First-principles data

| Compound | Symmetry | Method | Plasma frequency [eV] | Rms Fermi velocity [×10⁵ m/s] | Resistivity times mean free path [×10⁻¹⁶ Ω m²] | Lowest plasma frequency [eV] | Highest plasma frequency [eV] | Resistivity times mean free path along best axis [×10⁻¹⁶ Ω m²] |
|---|---|---|---|---|---|---|---|---|
| BaTiPt | P4/nmm | r²SCAN | 3.20 | 2.92 | 14.9 | 2.51 | 3.50 | 12.7 |
| V2Mo6Al | C2/m | r²SCAN | 3.37 | 2.92 | 14.0 | 2.88 | 3.66 | 12.1 |
| CuMn2Ti3 | P4/mmm | r²SCAN | 4.63 | 3.50 | 8.66 | 3.73 | 5.01 | 7.35 |
| GaRhNb14 | Cmmm | r²SCAN | 4.52 | 3.95 | 10.3 | 3.69 | 5.58 | 6.90 |
| Ta2PtTe6 | C2/m | r2SCAN+rVV10 | 2.35 | 3.35 | 32.8 | 1.20 | 3.13 | 19.7 |
| AuSc3N | Imma | r²SCAN | 2.81 | 2.60 | 18.9 | 2.64 | 3.02 | 15.3 |
| Ga2In9Sr3 | Immm | r²SCAN | 4.02 | 7.32 | 23.8 | 3.47 | 4.34 | 21.4 |
| PdRu2La6Br3 | C2/m | r2SCAN+rVV10 | 2.35 | 4.08 | 38.5 | 0.78 | 3.16 | 21.8 |